First-principles data

We ran r2SCAN+rVV10 and r2SCAN on AuRbS (Cmcm, #63) and found that its average LO phonon energy is 14 meV. When SrBi2O4 (R-3m) is calculated with r2SCAN+rVV10 and r2SCAN, the average LO phonon energy is 51 meV. We ran DFT (r2SCAN) on Ag2SiP2 (I-42d, #122) and found that its average LO phonon energy is 39 meV. When LiInC2N4 (Pbcn, #60) is calculated with DFT (r2SCAN), the average LO phonon energy is 53 meV. We ran r2SCAN+rVV10 and r2SCAN on InTe (P-6m2, #187) and found that its average LO phonon energy is 20 meV. We ran DFT (r2SCAN) on Ba2Ag2SeSF2 (P4mm) and found that its average LO phonon energy is 28 meV. We ran r2SCAN+rVV10 and r2SCAN on ordered GeSe0.875S0.125 (P-1, #2) and found that its average LO phonon energy is 27 meV. We ran r2SCAN+rVV10 and r2SCAN on TiBa3S5 (I4/mcm, #140) and found that its average LO phonon energy is 25 meV. When YNbIr2Sb2 (Pmn21) is calculated with DFT (r2SCAN), the average LO phonon energy is 24 meV. We ran DFT (r2SCAN) on ZnPr2BaO5 (I4/mcm, #140) and found that its average LO phonon energy is 56 meV. When ordered CdTe0.2Se0.8 (P3m1, #156) is calculated with r2SCAN+rVV10 and r2SCAN, the average LO phonon energy is 24 meV. We ran r2SCAN+rVV10 and r2SCAN on ordered Ba0.5Ca0.5Te (R-3m, #166) and found that its average LO phonon energy is 22 meV. When Ca4BiAsO (I4mm) is calculated with DFT (r2SCAN), the average LO phonon energy is 31 meV. When Ca3Ba3As4P2 (P-62m, #189) is calculated with r2SCAN+rVV10 and r2SCAN, the average LO phonon energy is 26 meV. We ran r2SCAN+rVV10 and r2SCAN on AlAgTeS (Cc, #9) and found that its average LO phonon energy is 36 meV. We ran r2SCAN+rVV10 and r2SCAN on PbPo (Fm-3m) and found that its average LO phonon energy is 12 meV. When ErTlS2 (R-3m, #166) is calculated with r2SCAN+rVV10 and r2SCAN, the average LO phonon energy is 28 meV. When Ag2CdSiS4 (I-42m) is calculated with DFT (r2SCAN), the average LO phonon energy is 32 meV. When MgCaSrSbAs (Cmc2_1, #36) is calculated with r2SCAN+rVV10 and r2SCAN, the average LO phonon energy is 24 meV. We ran DFT (r2SCAN) on Sn4O9P2 (P2_1/c, #14) and found that its average LO phonon energy is 48 meV. When InBi2O4F (C2/m, #12) is calculated with DFT (r2SCAN), the average LO phonon energy is 52 meV. We ran DFT (r2SCAN) on TaN (I41md) and found that its average LO phonon energy is 68 meV. We ran DFT (r2SCAN) on SnZn2GeN4 (Pmn2_1, #31) and found that its average LO phonon energy is 78 meV. We ran r2SCAN+rVV10 and r2SCAN on Y2BaS4 (Pnma, #62) and found that its average LO phonon energy is 38 meV. We ran DFT (r2SCAN) on InBiTeO6 (P-31c, #163) and found that its average LO phonon energy is 53 meV. We ran r2SCAN+rVV10 and r2SCAN on In2SrSe4 (Cccm, #66) and found that its average LO phonon energy is 24 meV. We ran r2SCAN+rVV10 and r2SCAN on InYTeSe (R3m, #160) and found that its average LO phonon energy is 19 meV. We ran DFT (r2SCAN) on Y3NaSiS7 (P6_3, #173) and found that its average LO phonon energy is 36 meV. We ran DFT (r2SCAN) on ordered Mg0.5Zn0.5O (P3m1, #156) and found that its average LO phonon energy is 77 meV. When BiAlTeO6 (P-31c) is calculated with DFT (r2SCAN), the average LO phonon energy is 57 meV. We ran r2SCAN+rVV10 and r2SCAN on Tl4O3 (P2_1/m, #11) and found that its average LO phonon energy is 31 meV. We ran DFT (r2SCAN) on Ga4CdAs4S (R3m, #160) and found that its average LO phonon energy is 34 meV.